* hydroxylated monoclinic ZrO$_2$($\bar{1}$11) surface bearing 4.5 bridging OH per nm², reaction O-AlMe(OiPr)* + H2O → O-Al(OH)(OiPr)* + CH4 (co-reactant's ligand exchange; following O-H* + AlMe2(OiPr) → O-AlMe(OiPr)* + CH4; the grafted Al is bonded to two O of the surface), 1.33 nm² supercell: RPBE//r2SCAN+rVV10 (remark: not checked against measurements; includes a rearrangement of the surface) adsorption energy prior to reaction (negative values indicate binding) -0.66 eV
* (110)-oriented MgF$_2$ surface, ligand transfer F* + GaCl3 → Cl* + GaFCl2, which hands Cl to a top Mg atom (originally bonded to 5 F), 1.58 nm² surface cell: RPBE//r2SCAN+rVV10 (remark: not checked against measurements) pre-reaction adsorption energy, negative for a bound state -0.25 eV
* clean m-HfO$_2$(001), etch step *HfCl + HCl(g) → *HfCl-Cl + H (on 1 O), where Cl is shared with Hf (HCl splitting its H-Cl bond; once the site has reacted with 1 HCl), 1.06 nm² surface cell: ωB97M-V//r2SCAN+rVV10 (remark: not checked against measurements; the surface is metastable, as it has a lower form) pre-reaction adsorption energy, negative for a bound state -0.30 eV, reaction energy from the separated reactants to the product -1.16 eV
* α-quartz SiO2(0001) with 9.7 geminal silanols per nm², etch step (*O)SiF3 + FNO(g) → *ONO + SiF4(g) (FNO breaking the last Si-O back bond; once the site has reacted with 1 HF), 1.44 nm² cell: HSE06-D3(BJ)//r2SCAN+rVV10 (remark: not checked against measurements) pre-reaction adsorption energy (negative = favorable) -0.20 eV, E$_{rxn}$ (non-interacting products minus non-interacting reactants) 0.28 eV, ΔE$_r$ for the most favorable site identified (isolated reactants → isolated products) 0.12 eV, relative energy of the adsorbed product state (separated reactants = 0) -0.14 eV
* hydroxylated β-Ga2O3(010), with 5.8 terminal OH and 5.8 bridging OH per nm², reaction O-In(acac)2* + H2O → O-In(OH)(acac)* + Hacac (co-reactant's ligand exchange; following O-H* + In(acac)3 → O-In(acac)2* + Hacac; the grafted In is bonded to one O and two OH of the surface), 1.37 nm² cell: RPBE//r2SCAN+rVV10 (remark: not checked against measurements; the reference surface relaxed to a lower form) adsorption energy prior to reaction, negative for binding -0.54 eV, reaction energy with both reactants and products at infinite separation -0.63 eV, energy of the separated products relative to the separated reactants, at the best site found -1.26 eV, energy change from separated reactants to products still adsorbed on the surface 0.72 eV, energy needed to release the adsorbed product into the gas phase -1.35 eV
* clean Ta-terminated θ-TaN(0001), etch step CH3Cl(g) → CH3 (on 3 Ta) + Cl (on 3 Ta) (CH3Cl breaking its C-Cl bond), 0.89 nm² surface cell: r2SCAN+rVV10 (remark: not checked against measurements; its electronic state is in doubt; the surface is metastable, as it has a lower form) pre-reaction adsorption energy, negative for a bound state -1.13 eV, reaction energy from the separated reactants to the product -4.67 eV
* H-covered diamond(111), reaction SiH3(g) + H* → SiH4(g) (abstraction by a radical) at a surface C atom, 0.88 nm² cell: HSE06-D3(BJ)//r2SCAN+rVV10 with a ωB97M-V cluster correction (remark: not checked against measurements) adsorption energy prior to reaction, negative for binding -0.20 eV, reaction energy with both reactants and products at infinite separation 0.44 eV, energy change from separated reactants to products still adsorbed on the surface 0.28 eV, energy needed to release the adsorbed product into the gas phase 0.17 eV
* five-coordinate site of α-AlF$_3$(01$\bar{1}$2), ligand transfer F* + BCl3 → Cl* + BFCl2, which hands Cl to a top Al atom (originally bonded to 5 F; already with 1 Cl in place of as many F), 1.92 nm² surface cell: ωB97M-V//r2SCAN+rVV10 (remark: not checked against measurements; other bonds change too) pre-reaction adsorption energy, negative for a bound state -0.86 eV
* Si(100)-(2×1), with one F on each dimer atom, etch step (*Si)2(*SiF)SiF + CF3(g) → (*Si)(*SiF)SiF(CF3) + *Si• (CF3• breaking the Si-Si back bond), 1.18 nm² cell: HSE06-D3(BJ)//r2SCAN+rVV10 with a ωB97M-V cluster correction (remark: not checked against measurements) pre-reaction adsorption energy (negative = favorable) -0.19 eV, reaction energy from separated reactants to product -0.61 eV
* Ge(100)-(2×1), with one Br on each dimer atom, etch step (*Ge)2(*GeBr)GeBr + H(g) → (*Ge)(*GeBr)GeHBr + *Ge• (H• breaking the Ge-Ge back bond), 1.28 nm² cell: HSE06-D3(BJ)//r2SCAN+rVV10 with a ωB97M-V cluster correction (remark: not checked against measurements) pre-reaction adsorption energy (negative = favorable) 0.01 eV, reaction energy from separated reactants to product -0.95 eV
* glassy GaF$_3$, ligand transfer F* + Hacac → acac* + HF, which hands acac to a top Ga atom (originally bonded to 5 F), 1.39 nm² surface cell: HSE06-D3(BJ)//r2SCAN+rVV10 (remark: not checked against measurements; one site of one small amorphous model) pre-reaction adsorption energy, negative for a bound state -1.44 eV, overall reaction energy for the lowest-energy surface structure found, separated reactants to separated products -0.95 eV
* clean (11$\bar{2}$0) surface of InN, reaction Al(CH3)3(g) → Al(CH3)2* + CH3* (dissociative adsorption; Al(CH3)2 goes to the N atom and CH3 to the In atom) at two bonded surface atoms (bare In and bare N), 1.40 nm² surface cell: HSE06-D3(BJ)//r2SCAN+rVV10 (remark: not checked against measurements) adsorption energy prior to reaction, negative for binding -2.97 eV, reaction energy relative to the separated reactants -2.73 eV
* a-Si$_2$N$_2$O with coverages of 1.7 nm⁻² for NH$_2$, 3.4 nm⁻² for OH and 3.4 nm⁻² for NH, etch step (*NH)2(*O)SiF + H2O(g) → (*NH)2SiF(OH) + *OH (H2O breaking the Si-O back bond), initial-state bond distances at the Si site: 1.59 Å to F, 1.64 Å to O, 1.69 and 1.71 Å to N, with the 1.64 Å bond breaking, surface cell of 1.18 nm²: HSE06-D3(BJ)//r2SCAN+rVV10 (remark: not checked against measurements; one patch of a glass that a learned potential made; one site of one small amorphous model; the surface is metastable, as it has a lower form) pre-reaction adsorption energy (negative = favorable) -0.54 eV
* clean copper (110) surface, reaction ZnEt2 → ZnEt* + Et* (dissociative adsorption), 1.08 nm² surface cell: rev-vdW-DF2//r2SCAN+rVV10 (remark: not checked against measurements) adsorption energy prior to reaction, negative for binding -1.38 eV, reaction energy relative to the separated reactants -1.58 eV, energy of reaction from isolated reactants to product, at the best site identified -1.69 eV
* clean InP(001)-2×4 with mixed dimers, reaction H2Se(g) → SeH* + H* (dissociative adsorption; SeH goes to the In atom and H to the P atom) at the two atoms of one dimer (bare In and bare P), 2.77 nm² cell: r2SCAN+rVV10 (remark: not checked against measurements) adsorption energy prior to reaction (negative values indicate binding) -0.56 eV, reaction energy relative to the separated reactants -1.39 eV
* uncovered AlN (10$\bar{1}$0) crystal face, etch step *AlCl + Cl2(g) → *AlCl-Cl + Cl (on 1 Al), where Cl is shared with Al (Cl2 splitting its Cl-Cl bond; once the site has reacted with 1 Cl2), 0.93 nm² surface cell: r2SCAN+rVV10 (remark: not checked against measurements) pre-reaction adsorption energy (negative = favorable) -1.12 eV